Simulation summary

| crystal | space group | case | functional | remark | result |
|---|---|---|---|---|---|
| Mn7Pd9 | #139 | - | PBEsol | not the ground state | N(E) within ~0.4 eV of E_F 0.485 states/eV per atom; spin polarisation near the Fermi level -19.83 %; largest local spin magnetic moment μ_spin 3.897 Bohr magnetons |
| C7H11NO4 | P21 | at 4 GPa | HSE06+D3(BJ) | - | calculated E_g 6.12 eV |